formula & space group & case & method & remark & result \\
\hline
Zr(PO4)F & C2/c & Al on Zr's site & r2SCAN with HSE06 band edges & further charges may be stable & trap level E$_{t}$ − E$_{v}$ (-1/0) 1.83 eV; trap depth E$_{c}$ − E$_{t}$ (-1/0) 4.30 eV \\
MgTa$_{2}$Ir$_{3}$Sb$_{3}$ & Cc & O$_\text{Sb}$ defect, at (0.27, 0.42, 0.75), Wyckoff 4a & HSE06 & further charges may be stable & trap level E$_{t}$ − E$_{v}$ (-3/-1) 0.70 eV; trap depth E$_{c}$ − E$_{t}$ (-3/-1) 0.82 eV \\